Simulation summary

r²SCAN gives Mg2Ir3PdSn4 (#115) a mean Bader basin volume (Mg) of 7.9 Å³, a mean Bader basin volume (Pd) of 20.4 Å³, a mean Bader basin volume (Ir) of 28.7 Å³ and a mean Bader basin volume (Sn) of 20.6 Å³.
r²SCAN predicts that Ca6Fe2Sn7 (#12) has a nearest neighbours (Fe–Sn) of 2.66 Å, a nearest neighbours (Sn–Sn) of 2.89 Å, a nearest neighbours (Ca–Fe) of 3.25 Å and a nearest neighbours (Ca–Sn) of 3.27 Å.
r²SCAN gives ScIn5 (Cmmm) a unscreened plasma energy of free electrons of 5.94 eV, a least unscreened plasma energy over polarisations of 5.72 eV, a lowest plasmon of 11.77 eV, a plasmonic quality −ε1/ε2 at 633 nm of 0.81, a sunlight absorbed by an opaque piece of 23 % and a daylight through a 10 nm film of 14 %.
r2SCAN+U predicts that MgTiF5 (#15) has a formation energy of -3.71 eV/atom.
HSE predicts that AcFePuO6 (#149) has a computed least direct gap of 2.58 eV.
r2SCAN+rVV10 gives Ba2ZnInN (#11) an electrons per atom (filled shells, Ba 5p) of 6.0, a band centre from the Fermi level (filled shells, Ba 5p) of -13.37 eV, an electrons per atom (filled shells, Zn 3d) of 9.9, a band centre from the Fermi level (filled shells, Zn 3d) of -7.18 eV, an electrons per atom (filled shells, In 5s) of 1.7 and a band centre from the Fermi level (filled shells, In 5s) of -5.09 eV.
r²SCAN predicts that Sr2Rh4Sn3As (#115) has a reflectance (450 nm) of 45 %, a reflectance (550 nm) of 53 %, a reflectance (633 nm) of 57 % and a reflectance (650 nm) of 59 %.
r2SCAN+rVV10 gives Cs2NaLiSe2 (Ibam) a hole mass (along c) of 1.3 m_e, a hole mass (along a) of 1.4 m_e and a hole mass (along b) of 4.0 m_e.
r2SCAN shifted to the HSE06 gap gives LiAg3HfS4 (#215) a direct absorption at 589 nm of 0.00 per μm and an efficiency of an ideal solar cell 0.5 μm thick by direct absorption of 4.6 %.
r2SCAN+U gives Sr3MnNb2O9 (#164) an electron density of states mass of 1.1 m_e, an effective density of conduction states at 300 K of 2.8e+19 per cm³, a distance to the next conduction band of its spin of 0.11 eV, a hole mass of 2.9 m_e, a hole density of states mass of 6.1 m_e and an effective density of valence states at 300 K of 3.8e+20 per cm³.
r2SCAN+rVV10 gives Ca8NiCu2 (#12) a colour CIELAB (L*) of 86, a colour CIELAB (a*) of -2, a colour CIELAB (b*) of 8 and a colour CIELAB (C*) of 8.
r²SCAN gives Ba2Ir3PtSn4 (#115) an absorption of a small sphere in water (400 to 700 nm) of 26 μm²/μm³ and an absorption of a small sphere in water (700 to 1350 nm) of 6.7 μm²/μm³.
r²SCAN predicts that MgCd3(CO3)4 (#148) has a formation energy of -1.69 eV/atom.
r²SCAN gives ThGa (#62) a plasma frequency of 3.06 eV, a rms Fermi velocity of 3.62 ×10⁵ m/s, a resistivity times mean free path of 20.5 ×10⁻¹⁶ Ω m², a lowest plasma frequency of 2.13 eV, a highest plasma frequency of 4.19 eV and a resistivity times mean free path along best axis of 11.6 ×10⁻¹⁶ Ω m².
r2SCAN+rVV10 predicts that CsHgScI6 (#5) has a field gradient Vzz (Cs) of 2.50 ×10²¹ V/m², a field gradient's asymmetry (Cs) of 0.35, a quadrupole coupling size (Cs) of 0.207 MHz, a highest NQR line (Cs) of 0.044 MHz, a field gradient Vzz (Sc) of -2.94 ×10²¹ V/m² and a field gradient's asymmetry (Sc) of 0.02.
r²SCAN gives nitinol (TiNi) (#62) a reflectance (450 nm) of 52 %, a reflectance (550 nm) of 53 %, a reflectance (633 nm) of 53 % and a reflectance (650 nm) of 54 %.